{"compound": "Cu2Al2S3Te", "space_group": "C2", "method": "r2SCAN meta-GGA", "electron effective mass m* [mₑ]": 0.27}
{"compound": "magnesium diiodide", "space_group": "P3m1", "system": "atomically thin sheet, 1 layer", "method": "rVV10", "electron effective mass m* [mₑ]": 0.41}
{"compound": "Al3GaN3P", "space_group": "Pm", "method": "r2SCAN meta-GGA", "electron effective mass m* [mₑ]": 0.24}
{"compound": "Pb5S2I6", "space_group": "C2/m", "system": "atomically thin sheet, 2 layers", "method": "HSE12s", "electron effective mass m* [mₑ]": 0.38}
{"compound": "Cs2Br2ClF3", "space_group": "P3m1", "method": "r2SCAN meta-GGA", "electron effective mass m* [mₑ]": 1.25}
{"compound": "ordered GeGaBiSe0.75S0.25", "space_group": "P3m1", "method": "r2SCAN+D3(BJ)", "electron effective mass m* [mₑ]": 0.56}
{"compound": "Mg2GeO4", "space_group": "R-3", "method": "PBEsol+D3(BJ)", "electron effective mass m* [mₑ]": 0.38}
{"compound": "ordered In0.5Ga0.5S", "space_group": "P63mc", "system": "atomically thin sheet, 2 layers", "method": "rev-vdW-DF2", "electron effective mass m* [mₑ]": 0.21}
{"compound": "silicon(IV) selenide", "space_group": "P-4m2", "system": "atomically thin sheet, 1 layer", "method": "rVV10", "electron effective mass m* [mₑ]": 0.25}
{"compound": "InCs2Br4Cl", "space_group": "I4mm", "method": "DFT (PBEsol)", "electron effective mass m* [mₑ]": 0.50}
{"compound": "C3N2H4I", "space_group": "C2/m", "system": "atomically thin sheet, 2 layers", "method": "HSE06+D3", "electron effective mass m* [mₑ]": 4.92}
{"compound": "Mg2CaS3", "space_group": "Immm", "method": "r2SCAN meta-GGA", "electron effective mass m* [mₑ]": 0.46}